Calculated properties

C18H15BrNO3P [P-1] by r2SCAN+rVV10 shifted to the HSE06 gap -> principal refractive index at 589 nm (32° from a) 1.74, refractive index at 589 nm at 41° to the c axis 1.76, real part of the refractive index at 589 nm with the electric field 50° off the b axis 1.83